1. amorphous InGaZnO4 generated with a cooling rate of 270 K/ps, O atom (bonded to 1 In, 1 Ga and 2 Zn; 3.22 Å from the defect) at an O vacancy (charge 0; the missing O was bonded to 1 In and 2 Zn; nearest metals Zn at 1.7 Å, Zn at 1.7 Å, In at 2.5 Å, Ga at 3.6 Å and Zn at 3.6 Å): HSE06 on r²SCAN geometries (remark: such values missed their lab check; a learned potential made the glass) quadrupole coupling C_Q of ¹⁷O -3.68 MHz
2. CH3CH adsorbed on Al/Rh-terminated RhAl(110): rev-vdW-DF2 shortest bond from adsorbate C to surface Rh 2.16 Å, shortest bond from adsorbate C to surface Al 2.19 Å, shortest bond from adsorbate H to surface Al 1.94 Å, longest C-H bond length within the adsorbate 1.14 Å, C-C bond length within the adsorbate 1.52 Å
3. non-crystalline In-Ga oxide of metal composition In:Ga = 1:1, Ga atom (bonded to 4 O at 1.82 to 1.90 Å) (the lower in coupling of 2 such), pristine, quenched model 4: r²SCAN with semicore states (remark: such values missed their lab check; a learned potential made the glass) quadrupole coupling C_Q of ⁷¹Ga -19.1 MHz
4. cubic Sr2Rh (Fm-3m, #225), cell and coordinates from the r²SCAN meta-GGA: HSE06 + Boltzmann transport with a constant mean free path (remark: the same calculation in r2SCAN missed its lab check; the lattice has imaginary phonons at 295 K in one or more functionals) ordinary weak-field Hall coefficient at 295 K (negative if electron-like) -0.820 ×10⁻¹⁰ m³/C
5. single Pt adatom on H/Ru(0001) (θ_H = 1 ML in fcc hollows): r²SCAN+rVV10 (remark: this method missed its lab check on barriers; a lower route may have been missed; a lower site may have been missed; the adatom is metastable, as it's lower once it enters or rearranges the surface) hopping diffusion barrier in the easiest direction 0.005 eV
6. elementary step *Al(CH3)2 + *MoCl5 → *Al(CH3)2Cl + *MoCl4 on the Mo(111) surface: r²SCAN+rVV10//rev-vdW-DF2 (remark: the same calculation in rev-vdW-DF2 missed its lab check; a lower minimum lies just before the saddle; no saddle was found on the path; further bonds break past the saddle; the top lies below the separated reactants or products) energy of the proposed path's top above the separately adsorbed reactants -0.16 eV
7. gaseous MnOBr2⁻, quintet, anion of: dibromooxomanganese: ωB97X-D3(BJ) Mn-O distance 1.773 Å, Mn-Br distance (center to ligand) 2.437 Å, Br-Mn-Br angle 113 degrees, smallest Br-Mn-O angle 123 degrees, largest Br-Mn-O angle 124 degrees
8. clean C54-TiSi2(001) surface, MoO2Cl2 adsorbed on a full inhibitor layer of trimethoxy(propyl)silane (bound by Si(nPr)(OMe)3 → SiC5H13O2* + CH3O*; 1.3 per nm²), supercell area 1.57 nm², p_gas = 10 Pa: transition-state theory on rev-vdW-DF2//r²SCAN+rVV10 (remark: not checked against measurements; the slab has a lower form; with estimated vibrations) log10 of the equilibrium fractional coverage by the intact molecule, ignoring reactions (400 °C) 0.0